Computed values

According to TASK, near-interfacial V_O defect containing 2 added H atoms, a-Al<sub>2</sub>O<sub>3</sub> on a-In<sub>3</sub>GaZn<sub>2</sub>O<sub>8</sub> (2.6 Å into the a-In<sub>3</sub>GaZn<sub>2</sub>O<sub>8</sub> from interface 1) (remark: one site in one model; shallow levels aren't counted; the passivant doesn't stay bonded at the defect; the defect moves or rebonds away from this site; includes a wider rearrangement of the stack) has a stable defect charge at E<sub>F</sub> − E<sub>V</sub> = 0, with E<sub>V</sub> that of a-In<sub>3</sub>GaZn<sub>2</sub>O<sub>8</sub> of 4 e and a stable charge state at the CBM of amorphous In<sub>3</sub>GaZn<sub>2</sub>O<sub>8</sub> of 2 e.
According to B2GP-PLYP-D3(BJ)//ωB97X-D3(BJ), the gas-phase dissociative electron attachment e⁻ + AuMe(PH3) → AuMe⁻ + PH3 (remark: not checked against measurements) has a minimum energy thermochemically required for the reaction at 0 K of 0.96 eV.
According to r2SCAN, an H atom (neighbours In at 1.85 Å (which has 5 O), In at 2.05 Å (5 O); nearest O at 2.83 and 2.91 Å) at an O vacancy holding one H (charge +1; as H on metal; the missing O was bonded to 3 In and 1 Zn; nearest metals In at 2.0 Å, In at 2.4 Å, In at 2.5 Å, Zn at 2.9 Å and In at 3.4 Å) in a-InGaZnO (In:Ga:Zn = 5:1:3) (remark: such values missed their lab check, which had only other elements; a learned potential made the glass; the structure isn't a minimum in HSE06) has a NQCC C_Q for ²H of 0.059 MHz and a η<sub>Q</sub> of 0.13.
At the ωB97M-V/C-PCM//B3LYP-D4 level, the aqueous cleavage of the Si-Si bond of SiH-Si at a corner of a ten-atom cage cut from silicon and capped with H, as on a (111) face (a cluster model of silicon) by HF (3 additional explicit H₂O, etchant at 1 mol L⁻¹, associative reaction path) (remark: this method missed its lab check) shows a reactant-complex free energy at 25 °C, referenced to the free reactants of 37.3 kJ mol⁻¹, a free energy of TS1 with respect to the isolated reactants at 25 °C (Si–F formation with 2 H transfers) of 100.5 kJ mol⁻¹, a ΔG(TS2) vs. separated reactants (Si-Si breaks, H transfer, 25 °C) of 138.3 kJ mol⁻¹ and a Gibbs free energy of the product complex relative to the separated reactants at 25 °C of -8.3 kJ mol⁻¹.